Calculated properties

## CaMnPF in P4/nmm
r2SCAN results
magnetization M: 0.00 μ_B/atom

## BC2VW6 in Cmc21
r2SCAN results
magnetization M: 0.00 μ_B/atom